Crystal	Space group	Theory	Result	experiment
rhombohedral Be₃N₂	R3̄c	r²SCAN	density 2.76 g/cm^3; cohesion energy 5.18 eV atom⁻¹	Be3N2 (cubic, Ia-3): density = 2.71 g/cm³
tetragonal Ti₃Mn₂H₂	I4/mmm	r²SCAN	density 5.35 g/cm^3; E_hull (compound itself excluded from the hull) 28 meV atom⁻¹; cohesion energy 3.87 eV atom⁻¹; DOS at EF 0.61 per eV per atom	-